First-principles data

| Formula | Space group | Case | Functional | Remark | Result |
|---|---|---|---|---|---|
| 12R-Cs2NaAlF6 | - | negative charge carriers (e⁻) | r2SCAN + SOC | - | Seebeck coefficient (1e+18 cm⁻³ doping, 900 K) -540 uV/K; Seebeck coefficient (1e+19 cm⁻³ doping, 900 K) -343 uV/K; Seebeck coefficient (1e+20 cm⁻³ doping, 900 K) -160 uV/K |
| MnHfF6 | R-3 | at 300 K | r2SCAN+U | - | median phonon mean free path for heat conduction 4.4 nm; median heat-carrier speed 2.1 km s⁻¹; τ_median of heat-conducting phonons 1.9 ps |
| YCoF6 | C2, no. 5 | - | r2SCAN+U | without LO-TO splitting | top zone-centre optical mode 589 1/cm |
| Ba4Zr3TiO12 | I4mm | electrons | r2SCAN + SOC | - | maximum power factor divided by relaxation time at 300 K 16 ×10¹⁰ W/(m K² s); maximum power factor divided by relaxation time at 600 K 44 ×10¹⁰ W/(m K² s); maximum power factor divided by relaxation time at 900 K 61 ×10¹⁰ W/(m K² s) |
| Ba8Bi4O17 | P1, no. 1 | - | HSE06 + SOC | - | ni at 900 K 4.1e+15 cm⁻³ |
| AgBSe2 | C2/m | - | r2SCAN and r2SCAN+rVV10 | - | ε∞ 5.63; ionic dielectric constant 5.05; optical index n 2.37; birefringence magnitude 0.327; sub-bandgap reflectance 0.166; electronic polarizability 13.9 Å³ per formula unit |
| Mn4SnO8 | C2/m, no. 12 | - | r2SCAN+U and HSE06 | - | ε∞ 4.45; ionic dielectric constant 7.55; optical index n 2.11; birefringence magnitude 0.384; sub-bandgap reflectance 0.127; electronic polarizability 20.3 Å³ per formula unit |
| Hg3Se2S | Cmc21, no. 36 | - | r2SCAN+rVV10 | - | per cent change in a-axis length for a unit-cell volume change of 1 per cent 0.33; Δb/b (%) per 1% ΔV/V 0.36; % change in c per 1% change in cell volume 0.30 |